| compound | space group | system | theory | result |
|---|---|---|---|---|
| CuRhF6 | R-3, rhombohedral | - | r²SCAN | largest spin moment on one atom 0.937 μB |
| Nb3Sb2 | R-3m, rhombohedral | 4 GPa | r2SCAN+D3(BJ)-ATM | volume 20.5 Å³ per atom |